DFT results

* Ni2GaAs (space group Pmn2_1): PBEsol DOS within ~0.2 eV of EF 0.359 states/eV per atom
* lithium niobate, (0001) film, ~9 Å thick, outermost Li replaced by Na: HSE06@PBE computed band gap 5.53 eV